Calculated properties

We ran r2SCAN meta-GGA on the hcp Os (31-41) twin boundary and found that its minimum Os-Os distance is 2.47 Å. When a Ti atom (bonded to 1 O at 1.93 Å and 5 N at 2.06 to 2.24 Å; in the electrode's outer plane) in a stack of TiN(001)/monoclinic ZrO2(010)/TiN(001) capacitor with excess oxygen (5.5 atoms/nm²) is calculated with LAK ΔSCF on r²SCAN geometries (remark: atoms' shifts narrowly missed their lab check; one small model of the interface), the Ti 2p3/2 binding energy relative to the Fermi level, calibrated to one measured line is 455.85 eV and the ΔEB(Ti 2p) relative to the mean line inside the electrode is 0.93 eV.